the aqueous cleavage of the Si-N bond of Si(NH2)2(OH)-NHSiH3 (a cluster model of silicon nitride) by acid hydrolysis with H3O⁺, no further explicit waters, etchant at 1 mol/L, associative path | LC-ωPBE-D3(BJ)/SMD//B3LYP-D4 (remark: this method missed its lab check; with so few waters the separated reactants lie too high, so the etchant seems too reactive) | Gibbs energy of the reactant complex relative to the separated reactants (25 °C) -92.1 kJ/mol | Gibbs energy of the first transition state relative to the separated reactants (Si-O forms and H transfer, 25 °C) -23.9 kJ/mol | Gibbs energy of the first intermediate relative to the separated reactants (adduct, 25 °C) -143.2 kJ/mol | Gibbs energy of the second transition state relative to the separated reactants (H transfer, 25 °C) -21.0 kJ/mol | Gibbs energy of the second intermediate relative to the separated reactants (adduct, 25 °C) -121.1 kJ/mol | Gibbs energy of the third transition state relative to the separated reactants (Si-N breaks, 25 °C) -96.7 kJ/mol
two-atom system of uncharged Cl and Au in free space, lowest state found, referenced to the free atoms | scalar-relativistic LDA (remark: not checked against measurements) | interaction energy (0.7 Å apart) 616.8 eV | interaction energy (0.8 Å apart) 367.7 eV | interaction energy (0.9 Å apart) 221.0 eV | interaction energy (1 Å apart) 135.1 eV | interaction energy (1.1 Å apart) 83.72 eV | interaction energy (1.2 Å apart) 51.87 eV
cation–anion codoped Pca2₁ Hf$_{0.5}$Zr$_{0.5}$O$_2$ (Gd on 6.25% of cation sites, F on 3.12% of anion sites), zero stress, one Hf$_{15}$Zr$_{15}$Gd$_2$O$_{62}$F$_2$ SQS supercell, coherent switching path through the t-phase | r²SCAN (remark: the same calculation in r2SCAN+rVV10 missed its lab check; real films switch at far lower fields) | intrinsic coercive field from the path's steepest slope (forward) 12.3 MV/cm | intrinsic coercive field from the path's steepest slope (backward) 11.0 MV/cm
reaction Rh(acac)3* → Rh(CH3C(O)CHC(CH2)O)(acac)2* + H* on Rh(111) precovered with 23.5 B per nm², 1.57 nm² cell, acac: acetylacetonate | harmonic transition-state theory on rev-vdW-DF2 (remark: this method missed its lab check on clean surfaces' barriers; the surface itself rearranges; the layer rearranges into a higher form than its reference, and a lower one may exist; the layer has a lower arrangement that the search missed; the search may have missed a lower arrangement of the layer) | log10 of the backward rate constant in s⁻¹ (300 °C, per site at unit coverages) -18.6
a-SiO$_2$ (4.1 OH/nm²), reaction OH* + Si(OH)(OtBu)3 → C12H27O4Si* + H2O (Si(OH)(OtBu)3 = tris(tert-butoxy)(hydroxy)silane), supercell area 1.45 nm², p$_{gas}$ = 10 Pa | transition-state theory on optB88-vdW//r2SCAN+rVV10 (remark: not checked against measurements; one patch of a glass that a learned potential made; the slab has a lower form; with estimated vibrations) | Arrhenius activation energy of desorption of the gaseous product (250 °C) 0.64 eV | log10 of the rate constant of desorption of the gaseous product in s⁻¹ (250 °C) 5.9
gas-phase ion-pair formation e⁻ + BMe2(NHtBu) → BMe2⁻ + NHtBu⁺ (rearranged) + e⁻ | r2SCAN-D4//ωB97X-D3(BJ) (remark: not checked against measurements) | thermochemical threshold energy at 0 K 10.32 eV
zircon-type HfSiO$_4$, V$_\text{Si}$ center, charge -3, spin 1/2, about Cs symmetry, nucleus: O with 2 Hf at 1.91 to 1.97 Å, 2.6 Å from the atom with the most spin | r2SCAN on HSE06 geometries (remark: this charge is never the stable one) | quadrupole coupling eQVzz/h of ¹⁷O 2.10 MHz | net spin on the atom (in its Voronoi cell) 0.020 electrons
wz-GaN with a cation-site Sc concentration of 33.3%, (0001) film, equibiaxial strain +3%, one SQS realization, cell contents Ga$_{32}$Sc$_{16}$N$_{48}$ | r2SCAN+rVV10 (remark: not checked against measurements) | static permittivity perpendicular to c (at fixed strain) 11.44 | static permittivity along c (at fixed strain) 15.91
reaction Ni(dmap)2* + H* → Ni(dmap)* + Hdmap* on Si-terminated NiSi2(111), Hdmap: 1-dimethylamino-2-propanol, dmap: 1-dimethylamino-2-propoxide | optB88-vdW//rev-vdW-DF2 (remark: the same calculation in rev-vdW-DF2 missed its lab check; the path may rise further; only an estimate, as no saddle converged) | activation barrier from the separately adsorbed reactants 1.33 eV
clean ruthenium (0001) surface, reaction Ru(dmbd)(CO)3 → C9H9O3Ru* + H* (by C-H scission; Ru(dmbd)(CO)3 = tricarbonyl(2,3-dimethylbutadiene)ruthenium) at a full inhibitor layer of (dimethylamino)trimethylsilane (bound by SiMe3(NMe2) → SiC5H14N* + ½ H2; 1.9 per nm²), 1.57 nm² supercell | r2SCAN+rVV10 (remark: not checked against measurements; the inhibitors move aside, over an unknown barrier) | transition-state energy (relative to the separated reactants) 0.60 eV | activation barrier (from the adsorbed state) 1.16 eV | shift of the transition-state energy by the inhibitor (inhibited less uninhibited surface, each at its best site) 4.46 eV | reaction energy (from the separated reactants to the adsorbed products) -0.30 eV
amorphous InGaZnO4 of low density (4.75 g/cm³), O atom (bonded to 2 Ga and 2 Zn; 2.84 Å from the defect) at an O vacancy (charge 0; the missing O was bonded to 1 In, 1 Ga and 1 Zn; nearest metals In at 1.7 Å, Ga at 1.7 Å, Zn at 2.4 Å, Ga at 3.0 Å and Zn at 3.7 Å) | r²SCAN (remark: not checked against measurements; a learned potential made the glass; with the core hole its sign may differ) | initial-state O 1s binding-energy shift (relative to its element's mean in the defect-free film) 0.22 eV | initial-state O 1s binding-energy shift (relative to the same atom without the defect) 0.15 eV
half-monolayer (2×1) phase of O in triply coordinated sites on Mo(110), Ti atom (in Cl3Ti; bonded to 3 Cl, and to 2 O of the surface) of the adsorbed product of the step TiCl4 → TiCl3* + Cl*, surface concentration Γ = 0.89 nm⁻² | PBEsol ΔSCF on r2SCAN+rVV10 geometries (remark: not checked against measurements; the product may have lower forms; less sure for a transition metal in a compound) | core-level Ti 2p3/2 binding-energy shift (relative to Ti bonded to 4 Cl in gaseous TiCl4, after adding the adsorbate-free surface's work function) -3.86 eV
Al/Ir-terminated (110) face of IrAl with one ruthenium atom substituted at a top-layer aluminum site | RPBE on rescaled rev-vdW-DF2 geometries (remark: the same calculation in rev-vdW-DF2 missed its lab check on pure metals) | substitution energy (Ru taken from solid Ru, Al returned to solid Al) 3.08 eV | segregation energy (from the like site 4.4 Å deep, negative if this site is favored) -0.88 eV
baddeleyite (ZrO$_2$), Co$_\text{Zr}$ center, net magnetization 5 μB (q = +2), 4 μB (q = +1) | r²SCAN (remark: the same atoms are lower as another defect; the spin is unsure; one charge would lose its carrier to a band; such values missed their lab check) | effective phonon energy (charge +2, along the +2/+1 configuration coordinate) 30 meV | relaxation energy (charge +1, from the geometry of charge +2) 0.82 eV | Huang Rhys factor (charge +1, from the geometry of charge +2) 18 | effective phonon energy (charge +1, along the +2/+1 configuration coordinate) 37 meV | emission width at 0 K (electron capture at charge +2) 0.45 eV
wurtzite-type AlN with boron substituted on 8.33% and lanthanum on 8.33% of the cation sites, fully relaxed, single Al$_{40}$B$_4$La$_4$N$_{48}$ SQS | r2SCAN+rVV10 (remark: not checked against measurements) | lattice constant a 3.166 Å | lattice constant c 4.980 Å
LiF (bulk) [Fm-3m], etch reaction LiF(s) + HI(g) → LiI(g) + HF(g) | ωB97M-V//r2SCAN+rVV10 (remark: only r2SCAN+rVV10 has a lab check's verdict) | overall reaction energy per atom removed 2.42 eV
monoclinic HfO$_2$ [P2$_1$/c], Sn$_\text{Hf}$-Si$_\text{Hf}$ associate, charge -2, atom: O with 1 Si at 1.66 Å, 1 Hf at 2.10 Å and 1 Sn at 2.42 Å, 1.7 Å from the defect | r2SCAN ΔSCF (remark: such values missed their lab check) | core-level O 1s binding-energy shift (relative to the same site in the perfect crystal) -0.03 eV | core-level O 1s binding-energy shift (relative to the mean over O's sites in the perfect crystal) -0.28 eV | initial-state part of the O 1s shift (relative to the same site in the perfect crystal) -0.12 eV | final-state (screening) part of the O 1s shift (relative to the same site in the perfect crystal) 0.09 eV
HCl on F-terminated wurtzite ZnO(10$\bar{1}$0), 11.9 F per nm², molecularly adsorbed at 0.75 per nm² | r2SCAN+rVV10 in VASP (remark: not checked against measurements; the surface is metastable, as it has a lower form; at best metastable, as a reacted form is lower in r2SCAN+rVV10) | adsorption energy (negative if bound) -0.46 eV
wz-ZnO with a cation-site Be concentration of 41.7%, stress-free, Zn$_{28}$Be$_{20}$O$_{48}$ SQS supercell, one configuration, monodomain | GGA-PBEsol (remark: not checked against measurements) | piezoelectric constant e33 0.82 C/m² | piezoelectric constant e31 -0.52 C/m² | piezoelectric constant e15 -0.35 C/m² | piezoelectric constant e31,f of a clamped film -0.86 C/m²
interstitial H at the (111) twin boundary in MnP-type NiSi, 0.88 solute atoms per nm² | GGA-PBEsol (remark: not checked against measurements) | segregation energy from the same sort of site in bulk NiSi (negative if bound) (most stable site) -0.79 eV
Ge(100)-(2×1), with one SH and one H on each dimer, and every SH on the same side of the row | PBEsol ΔSCF on r2SCAN+rVV10 geometries (remark: its lab check passed, but had no case like this; a 3p hole stands in for the 3d one) | core-level Ge 3d5/2 binding energy (interior line, about 6 Å deep, from the vacuum level, calibrated to one measured line) 34.18 eV
amorphous In-Ga-Zn oxide (In:Ga:Zn = 3:1:2), O atom (bonded to 3 In; to 3 In and 1 Zn without the defect; 2.66 Å from the defect) at an O vacancy holding one H (charge +1; as H on metal; the missing O was bonded to 2 In and 2 Zn; nearest metals Zn at 1.9 Å, In at 2.1 Å, In at 2.9 Å, Zn at 3.1 Å and Ga at 3.1 Å) | HSE06 on r2SCAN geometries (remark: such values missed their lab check; a learned potential made the glass; the sign means little, as η is near 1) | quadrupole coupling C_Q of ¹⁷O -3.82 MHz
Ge-doped GaN (P63mc, 1.39% of Ga sites substituted, 6.1×10²⁰ cm⁻³), neutral dopants on a regular lattice, r2SCAN cell of the dopant-free crystal, SOC off | LAK on r2SCAN geometries (remark: the same calculation in HSE06 missed its lab check) | optical effective mass along c (undoped host with as many electrons in rigid bands) 0.346 m_e | optical effective mass perpendicular to c (undoped host with as many electrons in rigid bands) 0.388 m_e
AlH$_2$* → AlH* + H* on Pt(111) | r2SCAN+rVV10//rev-vdW-DF2 (remark: this method puts whole depositions too far uphill; a bond is so stretched that an adsorbate may be little more than its pieces) | reaction energy (each species adsorbed separately) -0.47 eV